PtAu intermetallic (space group R-3m) by EAM (force field) => softest optical mode frequency at q = 0 (negative if unstable) 57.86 cm-1
TiS (space group P63/mmc), -0.8% biaxial strain in the (10-10) plane by HSE06 => softest optical mode frequency at q = 0 (negative if unstable) 261.0 cm-1
SnSi6C (space group P3m1), at 5 GPa by PBEsol => softest optical mode frequency at q = 0 (negative if unstable) 32.71 cm-1
MnFe2Ga (space group Fm-3m), on the lattice of MnFe2Si by HSE06 (remark: doubtful) => softest optical mode frequency at q = 0 (negative if unstable) -345.4 cm-1
ScCu4In (space group F-43m) by HSE06 => softest optical mode frequency at q = 0 (negative if unstable) 101.2 cm-1
sodium lithium bismuth chloride NaLi2BiCl6 (space group R3) by PET-OMat-S (machine-learned potential) => softest optical mode frequency at q = 0 (negative if unstable) 64.23 cm-1
LaAuPd2 (space group R3m), on the lattice of LaAuCu2 by r2SCAN => softest optical mode frequency at q = 0 (negative if unstable) 55.96 cm-1
sodium zinc phosphide NaZnP (space group P63/mmc) by MACE-MPA-0 (machine-learned potential) => softest optical mode frequency at q = 0 (negative if unstable) 60.48 cm-1
HgSn3Te3Se (space group Amm2) by PBEsol => softest optical mode frequency at q = 0 (negative if unstable) 26.78 cm-1
V5Mo3 (space group P4/mmm) by MACE-MPA-0 (machine-learned potential) => softest optical mode frequency at q = 0 (negative if unstable) 64.17 cm-1
lead titanium tin oxide PbTi2SnO6 (space group Amm2), +3.6% biaxial strain parallel to (001), zero out-of-plane strain by PBEsol => softest optical mode frequency at q = 0 (negative if unstable) 53.89 cm-1, ε∞ (isotropic average) 6.356, n∞ (orientational average) 2.521
MgPtPdGa intermetallic (space group Pmmm) by PBEsol => softest optical mode frequency at q = 0 (negative if unstable) 95.17 cm-1, electron-phonon coupling constant λ 0.403, 300 K electron mean free path 16.91 nm
O (space group P42/mnm) by LDA => softest optical mode frequency at q = 0 (negative if unstable) 61.23 cm-1
2H-SnS2 (space group P-3m1) by rev-vdW-DF2 => softest optical mode frequency at q = 0 (negative if unstable) 194.2 cm-1
TaNb2Cr2Mo (space group Cmmm) by PBEsol => softest optical mode frequency at q = 0 (negative if unstable) 68.54 cm-1
AuZnAl4 (space group I41/amd) by SevenNet-0 (machine-learned potential) => softest optical mode frequency at q = 0 (negative if unstable) 65.16 cm-1